Calculated properties

trigonal AcAlPuO$_6$ (space group #149); r2SCAN+U; net moment 0.22 μB per atom